DFT results

RPBE on rescaled r²SCAN geometries predicts that the Si-Cl pair (Si on Ru's site and Cl off-centre on a vacant Ru site) in Ru (P63/mmc, #194) (96-site supercell, 3.21 Å apart, on lattice sites 2.71 Å apart, sharing no host neighbours, Cl beside 4 Ru) (remark: the same calculation in r2SCAN missed its lab check on indium's pairs in Cu and Ag; may include binding to the vacancy beside Cl; the interaction reaches far, so further shells and periodic images may matter) has an E$_{b}$ (positive if bound) of 0.188 eV.
RPBE//r²SCAN+rVV10 gives the etch step *NH2 + *NH → *N + NH3(g) (NH3 forming from NH2 and a neighbouring NH; once the site has reacted with 3 HBr) on unpassivated GaN(10$\bar{1}$0) surface (periodic slab with a lateral area of 0.99 nm²) (remark: not checked against measurements; the initial surface may have a lower form) a ΔE for the reaction giving separated products of 2.73 eV and a ΔE to the adsorbed products, before desorption of 2.34 eV.
r²SCAN molecular dynamics predicts that one impact of a neutral 50 eV Ar atom on pristine (100) facet of TiN (normal incidence, on a line 1.08 Å from N at the top and 1.12 Å from Ti 0.2 Å below the top, slab at 0 K, depth measured down from the highest host atom, negative above it) (remark: one trajectory, not a mean) has a distance from the impinging particle to its closest neighbor after 0.8 fs of simulation time of 4.07 Å, a distance from the impinging particle to its closest neighbor after 5 fs of simulation time of 3.44 Å, a distance from the impinging particle to its closest neighbor after 9.2 fs of simulation time of 2.84 Å, a distance from the impinging particle to its closest neighbor after 13.4 fs of simulation time of 2.26 Å, a distance from the impinging particle to its closest neighbor after 17.8 fs of simulation time of 1.79 Å and a distance from the impinging particle to its closest neighbor after 22.9 fs of simulation time of 1.51 Å.
PBEsol predicts that diffusion of the pair of substitutional Sn and a vacancy on Ni sites along the Σ3 (112)[1-10] symmetric tilt grain boundary in CsCl-type NiAl (remark: not checked against measurements) has a defect segregation energy with respect to bulk NiAl (negative = bound) of -1.31 eV.